DFT results

When tetragonal Rh2BeTe (space group P4/nmm, No. 129) is calculated with GGA-PBE, the calculated bandgap energy is 0.0 eV.
We ran r²SCAN on tetragonal ThRhSbN (space group P4/nmm, No. 129) and found that its calculated bandgap energy is 0.0 eV.
We ran r²SCAN on DySiTe3 (space group P-31m) (remark: 4f levels left out) and found that its calculated bandgap energy is 0.5 eV.
We ran HSE06+D3 on tetragonal YOBr (yttrium oxybromide) (space group P4/nmm, No. 129) and found that its calculated bandgap energy is 5.6 eV.
We ran HSE on orthorhombic Cs2ZnS2 (space group Ibam, No. 72) and found that its calculated bandgap energy is 3.8 eV.
We ran DD-RSH-CAM with spin-orbit coupling on SrCu2SiSe4 (space group Ama2) and found that its calculated bandgap energy is 3.0 eV.
We ran r²SCAN on tetragonal LaPd2Zn2 (space group I4/mmm, No. 139) and found that its calculated bandgap energy is 0.0 eV.
When monoclinic Au2ZrCl6 (space group C2/m, No. 12) is calculated with r2SCAN+rVV10, the calculated bandgap energy is 1.4 eV.
When Pt3B (space group P-31m) is calculated with r²SCAN, the calculated bandgap energy is 0.0 eV.
We ran r²SCAN on CsAlTiO4 (space group F-43m) and found that its calculated bandgap energy is 5.0 eV.
We ran DD-r2SCANH on rhombohedral AlSiS3 (space group R-3, No. 148) and found that its calculated bandgap energy is 3.9 eV.
When tetragonal Be2TeSe (space group P-4m2, No. 115) is calculated with vdW-DF-cx, the calculated bandgap energy is 1.8 eV.
We ran HSE on RbPrS2 (space group R-3m) (remark: 4f levels left out) and found that its calculated bandgap energy is 3.1 eV.
When hexagonal BN (boron nitride) (space group P6_3/mmc, No. 194) is calculated with DD-r2SCANH, the calculated bandgap energy is 6.0 eV. Experimentally, BN (P63/mmc) has a band gap of 5.8 eV (hexagonal (h-BN), reflection).
When rhombohedral Tl7Sm6GaSe14 (space group R-3, No. 148) is calculated with HSE (remark: 4f levels left out), the calculated bandgap energy is 0.8 eV.
When tetragonal TlCuBeSe2 (space group I-4m2, No. 119) is calculated with HSE, the calculated bandgap energy is 1.1 eV.
When xenotime yttrium phosphate is calculated with HSE, the calculated bandgap energy is 7.8 eV. In the lab, it shows a band gap of 8.1 eV.
We ran HSE on cubic Ag3VTe4 (space group P-43m, No. 215) and found that its calculated bandgap energy is 1.2 eV.
We ran r²SCAN on cubic AgTe (space group Fm-3m, No. 225) and found that its calculated bandgap energy is 0.0 eV. As measured, AgTe (orthorhombic, Pnma) has a band gap of 0.73 eV.
When tetragonal Na2Be3S4 (space group P-4m2, No. 115) is calculated with r²SCAN, the calculated bandgap energy is 3.1 eV.
We ran GGA-PBE on tetragonal CsRhPtPb2 (space group I-4m2, No. 119) and found that its calculated bandgap energy is 0.0 eV.
When KScCl2F2 (space group P4/mmm) is calculated with HSE, the calculated bandgap energy is 6.1 eV.
When Na3Sc2(PO4)3 (space group C2/c) (start: r²SCAN) is calculated with GW (G0W0 from r2SCAN), the calculated bandgap energy is 8.6 eV.
We ran r²SCAN on Cs2BaW2O8 (space group C2/c) and found that its calculated bandgap energy is 5.6 eV.